First-principles data

crystal  system  method  remark  onset of the O K-edge absorption (where the cross-section reaches 0.25 Mb) [eV]  centroid of the O K-edge absorption (over 528 to 548 eV) [eV]  peak energy of the O K-edge absorption (1st of 4 peaks) [eV]  peak energy of the O K-edge absorption (2nd of 4 peaks) [eV]  peak energy of the O K-edge absorption (3rd of 4 peaks) [eV]  peak energy of the O K-edge absorption (4th of 4 peaks) [eV]
amorphous InGaZnO4 cooled from the melt at 3 K/ps  O atom (neighbours Ga at 1.84 Å (which has 4 O), Ga at 1.97 Å (5 O), In at 2.15 Å (6 O)), defect-free, quenched sample 8, 1 eV broadening, energy scale calibrated to ZnO's measured peak  r2SCAN with half a core hole  such values missed their lab check; a learned potential made the glass  532.03  539.13  534.4  537.1  539.8  543.5